Crystal, System, Method, Remark, Shortest N–Al bond [angstrom], N-Al bond length (max) [angstrom]
(0001) face of AlN with three quarters of its outermost aluminum atoms bound to NH₂ and the remainder to NH₃, surface N atom (bonded to 4 Al; 2.5 Å below the surface's top heavy atom; one of 12 alike), r²SCAN+rVV10, the slab has an unscreened polarization field, 1.87, 1.90